formula  symmetry  theory  result  lab value
Rb2Li2CeTe4  C2/m  r2SCAN+rVV10  electrons per atom (filled shells, Rb 4p) 6.0; band centre from the valence band top (filled shells, Rb 4p) -10.79 eV; electrons per atom (filled shells, Ce 5d) 2.2; electrons per atom (filled shells, Ce 4f) 1.1; band centre from the valence band top (filled shells, Ce 4f) -0.48 eV; electrons per atom (filled shells, Te 5s) 1.7  -
Ba2Cu6As5  I4/mmm  r2SCAN  interband ε2 (0.5 eV) 46; interband ε2 (0.75 eV) 28; interband ε2 (1 eV) 16; interband ε2 (1.25 eV) 16; interband ε2 (1.5 eV) 7.8; interband ε2 (2 eV) 5.3  -
CuAu-ordered copper aluminum disulfide  -  r2SCAN  shear modulus 37.6 GPa; Young's modulus 99.0 GPa; Poisson ratio 0.32; density 3.50 g/cm³; hydrostatic bulk modulus 89.6 GPa; universal anisotropy index 0.84  CuAlS2 (I-42d): density 3.45 g/cm³; CuAlS2 (chalcopyrite, I-42d): bulk modulus 94 GPa
Cs2MoAs2O9  P-1  r2SCAN  volume 18.2 Å³/atom  -
PbSn2As2  R-3m  r2SCAN+rVV10  field gradient Vzz (Pb) -2.43 ×10²¹ V/m²; field gradient's asymmetry (Pb) 0.00; field gradient Vzz (Sn) -4.97 ×10²¹ V/m²; field gradient's asymmetry (Sn) 0.00; field gradient Vzz (As) -0.16 ×10²¹ V/m²; field gradient's asymmetry (As) 0.00  -
CaOs4Si2  Cmmm  r2SCAN  reflectance (450 nm) 58 %; reflectance (550 nm) 52 %; reflectance (633 nm) 53 %; reflectance (650 nm) 53 %  -
Sr2NiZn3  Pmm2  r2SCAN  states at the Fermi level per eV per atom of its element (Sr 4d) 0.63; states at the Fermi level per eV per atom of its element (Ni 3d) 0.44; states at the Fermi level per eV per atom of its element (Zn 3d) 0.007  -
Ti4Ge2CN  P-3m1  r2SCAN  mean Bader charge (Ti) 1.51 e; mean Bader charge (Ge) -1.06 e; mean Bader charge (C) -2.03 e; mean Bader charge (N) -1.91 e  -